DFT results

Compound	System	Method	Remark	Reaction energy (relative to the gas-phase molecule and pristine glass, by-product in the gas phase, negative if exothermic) [eV]
non-crystalline SiCN hydrogenated to 39 at.% H (cell formula Si36N22C28H54)	reaction Si-H + HF → Si-F + H2 of one molecule with one Si-H bond, a single 1.47 Å bond taken as typical, Si under attack has 1 Si–H and 3 Si–N bonds, leaving H is bonded to 1 Si	r²SCAN+rVV10	this method missed its lab check on reaction energies; the glass is a bond-switching model	-1.52